Calculated properties

At the PBE0-D3(BJ)//ωB97X-D3(BJ) level, the ionizing collision of an electron with a free CH2ClI molecule producing CH2I + Cl⁺ + 2e shows a thermodynamic threshold (T = 0 K) of 16.30 eV. At the rev-vdW-DF2 level, the P_Al defect in the first atomic plane of the Al-terminated (001) facet of θ-CuAl2 (remark: this method missed its lab check on pure metals) shows a formation energy of substitutional P at the Al site relative to PH3(g) − 3/2 H2(g) and Al(s) of -0.33 eV and a ΔE_seg (this site minus the equivalent site at 4.7 Å depth) of -0.61 eV.